- CsTaW6SbO24(NO2) (space group R3), element: O: HSE06, with a core hole and no reference mean O 1s core-level binding energy from HSE06 core-hole calculations 527.19 eV